DFT results

r2SCAN with half a core hole predicts that an O atom (neighbours Ga at 1.85 Å (which has 4 O), Zn at 1.90 Å (4 O), Zn at 2.07 Å (5 O)) in a-InGaZnO4 cooled at a rate of 3 × 10¹² K/s (defect-free, melt-quenched sample 5, broadened by 1 eV, energy scale aligned to the experimental peak of ZnO) (remark: such values missed their lab check; a learned potential made the glass) has an O K-edge absorption onset at a cross section of 0.25 Mb of 532.26 eV, an E_centroid (O K-edge XAS, 528–548 eV) of 538.79 eV, an O K-edge XAS peak position (1st of 3 peaks) of 535.0 eV, an energy position of oxygen K-edge XANES peak 2 of 3 of 540.5 eV and an energy of the 3rd of 3 peaks in the O K-edge XAS spectrum of 545.4 eV.